DFT results

Crystal, Space group, Case, Theory, Result
orthorhombic Ta3N5, -, "substitutional Re impurity at the Ta site, occupying 8f with 6 N neighbours at an average 2.09 Å", HSE06, nearest-neighbor Re-N distance (charge state -1) 2.01 Å; displacement of Re from the lattice site in charge state -1 0.06 Å
Al7BN8, Cm, "Re on Al's site, an ordered alloy, on the 4b site with 4 N neighbours at a mean 1.90 Å", r2SCAN, nearest-neighbor Re-N distance (charge state +1) 1.97 Å; displacement of Re from the lattice site in charge state +1 0.20 Å; nearest-neighbor Re-N distance (charge state -1) 2.07 Å; displacement of Re from the lattice site in charge state -1 0.31 Å